Computed values

| Formula | System | Theory | Remark | Result |
|---|---|---|---|---|
| conversion of adsorbed C<sub>2</sub>H<sub>5</sub> and adsorbed oxygen into adsorbed CH<sub>3</sub>CH and adsorbed OH on Rh(100) | - | rev-vdW-DF2 | not checked against measurements | ΔE<sub>rxn</sub> (species adsorbed separately) -0.35 eV |
| reaction SiH2Cl2* → SiHCl2* + H* on Si-terminated MnP-type RhSi(011) (axes b < a < c) precovered with 4.4 CH2CHCH2 per nm² | 1.58 nm² of surface per periodic cell | rev-vdW-DF2 | not checked against measurements; the layer rearranges into a higher form than its reference, and a lower one may exist | ΔE<sub>rxn</sub> (species adsorbed separately) -0.45 eV |
| H<sub>2</sub>* → 2 H* on Al/Co-terminated CoAl(110) with 3.3 N(CH<sub>3</sub>)<sub>2</sub> per nm² preadsorbed | 0.91 nm² of surface per periodic cell | RPBE//rev-vdW-DF2 | not checked against measurements | ΔE<sub>rxn</sub> (species adsorbed separately) -1.21 eV |
| reaction Al(hfac)I2* → Al(hfac)I* + I* on Al/Cu-terminated η2-CuAl(001) (axes b < c < a) | hfac: hexafluoroacetylacetonate | optB88-vdW//rev-vdW-DF2 | this method puts whole depositions too far uphill | ΔE<sub>rxn</sub> (species adsorbed separately) -0.86 eV |
| SiCl<sub>3</sub>OC(CH<sub>3</sub>)(CHC(CH<sub>3</sub>)(O))* → acac* + SiCl<sub>3</sub>* on Co/Si-terminated CoSi<sub>2</sub>(110) | acac: acetylacetonate | RPBE//rev-vdW-DF2 | not checked against measurements; a lower, chelated state may have been missed | ΔE<sub>rxn</sub> (species adsorbed separately) -0.63 eV |
| loss of one H atom from adsorbed C<sub>2</sub>H<sub>6</sub> to the surface, forming C<sub>2</sub>H<sub>5</sub>* and H*, on Al-terminated NiAl(100) | - | RPBE//rev-vdW-DF2 | not checked against measurements | ΔE<sub>rxn</sub> (species adsorbed separately) -0.33 eV |
| reaction Zr(C<sub>2</sub>H<sub>5</sub>)Cl<sub>3</sub>* + H* → ZrCl<sub>3</sub>* + C<sub>2</sub>H<sub>6</sub>* on Al-terminated D023-ZrAl<sub>3</sub>(110) | - | RPBE//rev-vdW-DF2 | this method puts whole depositions too far uphill | ΔE<sub>rxn</sub> (species adsorbed separately) -0.21 eV |
| reaction EtCpH* → (EtCp)* + H* on Al/Ru-terminated RuAl(110) | EtCpH: 1-ethylcyclopentadiene | RPBE//rev-vdW-DF2 | not checked against measurements | ΔE<sub>rxn</sub> (species adsorbed separately) -0.32 eV |
| cyclo[C(O)CH<sub>2</sub>CH<sub>2</sub>CHCHCH<sub>2</sub>CH<sub>2</sub>CH]* + * → cyclo[C(O)CH<sub>2</sub>CH<sub>2</sub>CCHCH<sub>2</sub>CH<sub>2</sub>CH]* + H* over Pt(111) | - | optB88-vdW//rev-vdW-DF2 | not checked against measurements | ΔE<sub>rxn</sub> (species adsorbed separately) 0.10 eV |
| the reaction CH3CHNCH3* → CH3CNCH3* + H* on Al/Cu-terminated θ-CuAl2(101) | - | r2SCAN+rVV10//rev-vdW-DF2 | not checked against measurements | ΔE<sub>rxn</sub> (species adsorbed separately) -0.03 eV |
| the reaction cyclo[C(CF3)CHC(CF3)OSiO]* → SiOC(CF3)(CHC(CF3)(O))* on Cu(111) | - | optB88-vdW//rev-vdW-DF2 | not checked against measurements | ΔE<sub>rxn</sub> (species adsorbed separately) 0.93 eV |
| reaction HfCpNCl* → HfCpN* + Cl* on Hf/N-terminated HfN(100) | - | rev-vdW-DF2 | this method puts whole depositions too far uphill | ΔE<sub>rxn</sub> (species adsorbed separately) 0.40 eV |
| SiBr_ads + H_ads -> HBr_ads + Si_ads on Mo<sub>5</sub>Si<sub>3</sub>(110) (Si-terminated) | - | RPBE//rev-vdW-DF2 | not checked against measurements | ΔE<sub>rxn</sub> (species adsorbed separately) 1.72 eV |
| CHC(O)CC(O)O* → CC(O)CC(O)O* + H* on Ir(100) | - | rev-vdW-DF2 | not checked against measurements | ΔE<sub>rxn</sub> (species adsorbed separately) 0.24 eV |
| bond scission in NH<sub>2</sub>* giving NH* + H* on Si-terminated tetragonal WSi<sub>2</sub>(112) after adsorption of an additional 14.5 Si atoms nm⁻² | 1.24 nm² of surface per periodic cell | optB88-vdW//rev-vdW-DF2 | not checked against measurements; the surface itself rearranges; an adsorbed state may be short-lived; the search may have missed a lower arrangement of the layer | ΔE<sub>rxn</sub> (species adsorbed separately) -0.86 eV |
| Ge(111) surface with each topmost Ge atom bonded to one H atom | etch step (*Ge)2GeF2 + F2(g) → (*Ge)GeF3 + *GeF (F2 breaking the Ge-Ge back bond; once the site has reacted with 1 HF), computational cell spanning 1.25 nm² in the surface plane | r2SCAN+rVV10 | not checked against measurements | reaction energy at the most favourable site found (product relative to separated reactants) -6.01 eV |